DFT results

Formula; Case; Functional; Remark; Result
V_OH defect (one H inside an O vacancy) in amorphous InGaZnO4; charge -1, with H bonded to Ga at 1.56 Å, and 2.81 Å from the nearest O; r²SCAN; "a learned potential made the glass; this method's wavenumbers just missed their lab check"; "highest-frequency H vibrational mode (harmonic) 1889 1/cm; Bader charge of the hydrogen atom -0.40 e"
Os⁺ + O⁻ ion-pair channel in gas-phase electron–OsO collisions; -; CCSD(T)//ωB97X-D3(BJ); "not checked against measurements; some of this molecule's thresholds have a large triples correction; a ground state's spin is unsure; lacks the spin-orbit correction"; 0 K thermochemical threshold energy 11.90 eV